TaNiSi [F-43m], under 20 GPa | HSE06 | lowest optical phonon at the zone centre (negative if imaginary): 277.1 cm⁻¹
NiO2F [C222_1] | PET-OMat-S (machine-learned potential) | lowest optical phonon at the zone centre (negative if imaginary): 105.5 cm⁻¹